Calculations on Ti(OMe)4 adsorbed on bare monoclinic ZrO2(-111) (intact molecule, surface coverage 0.75 nm^-2) with r2SCAN+rVV10 yield a shortest bond from adsorbate O to surface Zr of 2.25 Å, a shortest bond from adsorbate Ti to surface O of 1.92 Å, a largest change in Ti-O bond length on adsorption of 0.132 Å and a largest change in C-O bond length on adsorption of 0.019 Å.
Calculations on the reaction CH* → C* + H* on Si-terminated tetragonal WSi2(112) precovered with 4.8 Cl per nm² (cell cross-section 1.24 nm^2) with optB88-vdW//rev-vdW-DF2 (remark: the same calculation in rev-vdW-DF2 missed its lab check on clean surfaces' barriers; the surface itself rearranges) yield an activation barrier from the adsorbed reactant of 1.86 eV, a reverse activation barrier from the separately adsorbed products of 0.63 eV and an energy of the transition state less that on the clean surface, both relative to the gas of -0.03 eV.
With ωB97X-D3(BJ), we obtain for gaseous RuH(hfac)(CO)2⁺ (doublet, cation of: dicarbonyl(hexafluoroacetylacetonato)hydridoruthenium) a Ru-H distance (center to ligand) of 1.540 Å, a Ru-O distance (center to ligand) of 1.988 Å, a Ru-C distance (center to ligand) of 1.980 Å, a C-Ru-C angle of 98 degrees, a C-Ru-H angle of 78 degrees and a smallest C-Ru-O angle of 87 degrees.
Calculations on a F–Mg defect pair (F_O–Mg_Hf) in HfZrO4 in Pc (polar orthorhombic phase, Hf and Zr in alternate (001) planes, charge 0, spin 1/2, on the O site with 1 Hf and 2 Zr at a mean 2.11 Å, about C1 symmetry, nucleus: Mg with 6 O at 2.09 to 2.34 Å and 1 F at 2.28 Å, part of the defect, 2.1 Å from the atom with the most spin) with HSE06 (remark: this charge is never the stable one; the isotropic part lacks core polarization) yield a principal ²⁵Mg hyperfine value (smallest in size) of 2.42 MHz, a principal ²⁵Mg hyperfine value (middle in size) of 3.13 MHz and a principal ²⁵Mg hyperfine value (largest in size) of 3.15 MHz.
Calculations on a N–vacancy defect pair (N_i–V_Ni) in Ni5Al3 in Cmmm (vacant Ni 2a site, cell with a shorter than b) with RPBE + defect scattering theory (remark: not checked against measurements) yield a residual resistivity in the dilute limit (averaged over directions) of 36.2 μΩ cm per at.%.
With r²SCAN, we obtain for carbon diffusion along the CSL heterointerface of Ir(111) and Ta-terminated TaN(0001) in the WC structure (16:13 coincidence cell, rotation angle 13.9°, TaN strained by 2.7% and 2.7%) (remark: this method missed its lab check; an idealized interface) an energy of the substitutional C above the most stable state of C there of 1.89 eV and an energy of the interstitial C above the most stable state of C there of 0.00 eV.
Calculations on a substrate-free layer, 1.12 nm thick, parallel to the (110) plane of W in Im-3m (5-atomic-layer slab, ordered H adsorption on the top side at a coverage of 7 × 10¹⁴ atoms/cm², conduction along [1-1-1] at 300 K) with r²SCAN (remark: not checked against measurements) yield a ballistic conductance per width of 14.8 G₀/nm, a ballistic conductance per cross-sectional area of 1.02 ×10¹⁵ S/m², a ratio to the bulk's ballistic conductance per area of 1.23, a ratio to the bulk's conductivity (at the same constant relaxation time) of 0.798 and a ratio to the clean film's ballistic conductance (along the same crystal direction) of 0.904.
Calculations on a surface Ge atom (bonded to 3 Ge, and to Si of the adsorbate; 0.1 Å above the adsorbate-free surface's top heavy atom) beside the adsorbed product of the step Ge-H* + SiH(NMe2)3 → Ge-SiH(NMe2)2* + HNMe2 on Ge(100)-(2×1), with one H on each dimer atom (coverage 0.78 per nm²) with r2SCAN ΔSCF on r2SCAN+rVV10 geometries (remark: its lab check passed, but had no case like this; a 3p hole stands in for the 3d one; the product may have lower forms) yield a core-level Ge 3d5/2 binding energy (from the vacuum level of the adsorbate-free surface, calibrated to one measured line) of 33.52 eV, a core-level Ge 3d5/2 binding-energy shift (relative to the substrate's own line) of -0.14 eV, an initial-state part of the Ge 3d5/2 shift (relative to the substrate's own line) of -0.22 eV and a final-state (screening) part of the Ge 3d5/2 shift (relative to the substrate's own line) of 0.08 eV.
With rev-vdW-DF2, we obtain for atomic O on the stepped Ru(10-15) surface (O coverage 4.9 atoms/nm² (5 per cell), most weakly bound adatom at its most stable site, the rest staying adsorbed) a vibrational frequency of O in the fixed host (lowest of three modes) of 372 cm⁻¹, a vibrational frequency of O in the fixed host (middle of three modes) of 458 cm⁻¹ and a vibrational frequency of O in the fixed host (highest of three modes) of 510 cm⁻¹.
Calculations on individual Ti atom on a free-standing 1H-WS2 membrane with a hole of one W atom and the six S atoms bonded to it with rev-vdW-DF2 on r2SCAN+rVV10 geometries (remark: not checked against measurements; the empty opening is metastable; leaving the opening costs more; this method shows no barrier at that structure) yield a barrier to pass through the sheet from its deepest site of -0.02 eV.
With r2SCAN+rVV10, we obtain for a gain peak (mostly the C-H stretch of CH3 bonded to N) in the infrared difference spectrum (after less before, reacting groups only, field normal to the surface, 20 cm-1 line width) of the step O-HfCl3* + Me2NNH2 → O-HfCl2(NHNMe2)* + HCl (earlier: HfCl4 binds at O-H and loses Cl as HCl) on Q³ α-cristobalite SiO2(101) surface (4.9 SiOH nm⁻²) (supercell cross-section 1.6 nm²) (remark: not checked against measurements; the product may have lower forms) an infrared intensity gained (per cell, as that of one line of the same height) of 2.5 km/mol.
With r2SCAN+rVV10, we obtain for the etch reaction SrF2(s) + 2 HI(g) → SrI2(g) + 2 HF(g) of bulk crystalline SrF2 in Fm-3m an overall reaction energy per atom removed of 3.84 eV.